[PET-OMAD-S (machine-learned potential)] Lu₃P₆YZr₂ (Amm2), +1.5% isotropic strain within the (010) plane (remark: without LO-TO splitting): highest zone-center phonon = 344 cm-1
[mBEEF] AgMo₇ (P4/mmm) (remark: doubtful: it includes the strain energy of another functional's geometry): formation energy = 0.27 eV/atom
[r²SCAN] fluorite-type PtSn₂, +2.4% isotropic strain within the (110) plane: density = 10.32 g/cm³, mean distance to the nearest neighbour = 2.798 Å, shortest distance from Pt to its first shell of neighbours = 2.798 Å, longest distance from Pt to its first shell of neighbours = 2.859 Å, strain normal to the (110) plane = -2.642 %
[GGA-PBEsol] GaInN₄Sc₂ (R3m), [0001] axis strained uniaxially by +0.8%: energy relative to the unstrained cell = 0.737 meV/atom, uniaxial stress, positive in tension = 2.966 GPa